{"formula": "a-SiO2 (4.1 OH/nm²)", "case": "reaction [C3H8Si]H* + RuO4 → [C3H8Si]ORuO2(OH)* at a full inhibitor layer of (dimethylamino)trimethylsilane (bound by SiMe3(NMe2) + H* → SiC3H9* + C2H7N; 2.8 per nm²), surface cell area 1.45 nm², p = 10 Pa", "xc": "transition-state theory on rev-vdW-DF2//r2SCAN+rVV10", "remark": "not checked against measurements; an unconfirmed saddle; one patch of a glass that a learned potential made; the slab has a lower form; with estimated vibrations", "activation energy of the reaction from the adsorbed state, from the local Arrhenius slope at 250 °C [eV]": 0.95, "log10 of the first-order rate constant for reaction of the adsorbed species, in s⁻¹, at 250 °C": 2.8, "log10 k_r (reverse reaction, k_r in s⁻¹) at 250 °C": 0.9, "lg(r_f / s⁻¹) per site, reverse reaction excluded, T = 250 °C": -7.6}